| Formula | Symmetry | System | Functional | Theoretical smallest direct gap [eV] | lab value |
|---|---|---|---|---|---|
| AlGaInSb3 | No. 8 | (010) face, 13.3 Å film | PBE+D3 | 0.874 | - |
| hexagonal WO3 | P6/mmm | - | DFT (PBE) | 1.412 | WO3 (P21/c): smallest direct gap = 3.5 eV (direct optical gap, photoelectrochemical) |